First-principles data

[r²SCAN] ordered Hg₀.₃₇₅Zn₀.₆₂₅S₀.₈₇₅Se₀.₁₂₅ in P3m1, neutral Hg vacancy (V_{Hg}) (site 3 of 3), vs. pure elements, 48 atoms/cell: ΔEf = 2.25 eV
[PBEsol] Sc₂Ir₅B₂Si in P4/mbm, neutral B vacancy (V_{B}), vs. pure elements, 40 atoms/cell: ΔEf = 0.90 eV